## Re (P63/mmc), N trapped at a vacancy, vacancies in equilibrium, under 1 bar of N2, if no compound forms
PBEsol on rescaled r2SCAN geometries results
remark: not checked against measurements
base-10 logarithm of the solid solubility of nitrogen at 100 °C in atoms per matrix atom: -37.0
base-10 logarithm of the solid solubility of nitrogen at 400 °C in atoms per matrix atom: -22.2
base-10 logarithm of the solid solubility of nitrogen at 800 °C in atoms per matrix atom: -15.3

## Ta$_2$C (P$\bar{3}$m1), N at an interstitial site ($\mathrm{N_{i}}$), NH$_3$ and H$_2$ partial pressures of 1 bar each, compound formation neglected
PBEsol on rescaled r2SCAN geometries results
remark: not checked against measurements; beyond the dilute limit, so only a formal value
base-10 logarithm of the solid solubility of nitrogen at 100 °C in atoms per matrix atom: 10.6
base-10 logarithm of the solid solubility of nitrogen at 400 °C in atoms per matrix atom: 6.2
base-10 logarithm of the solid solubility of nitrogen at 800 °C in atoms per matrix atom: 4.3